Simulation summary

* RhIn2 in Fm-3m: MS0 computed bandgap energy 0.00 eV
* Ti3SnN in Cmcm: HSE06 hybrid DFT computed bandgap energy 0.00 eV